Calculated properties

HISS predicts that the arsenic vacancy with an added fluorine atom near the interface of Al2O3 deposited on cation-terminated In0.5Ga0.5As(001) (2.0 Å beneath interface 1 in In0.5Ga0.5As, upper cation-terminated (001) In0.5Ga0.5As–Al2O3 interface) (remark: one site in one model; a metastable level in HSE06; its depth differs with its charge; the same calculation in HSE06 missed its lab check) has a defect transition level (+2/+1) above EV of In0.5Ga0.5As of 0.48 eV and a defect transition level (+1/0) above EV of In0.5Ga0.5As of 0.23 eV.
TASK gives P substituting for In near the pseudomorphic In0.5Ga0.5As/InP(001) interface (3.8 Å from interface 1 on the InP side, site with 4 P neighbors) (remark: one site in one model; one charge is only metastable; the same calculation in HSE06 missed its lab check) a defect transition level (0/-1) above EV of In0.5Ga0.5As of 1.16 eV.